DFT results

According to r2SCAN, Si substituting for Al at the metastable form of the Σ5 (310)[001] symmetric tilt grain boundary in θ-CuAl2 (substituting on the most compressed Al site, one solute atom per 0.91 nm²) (remark: not checked against measurements) has a segregation energy relative to a substitutional site in bulk CuAl₂ (negative = favorable segregation) of -0.05 eV.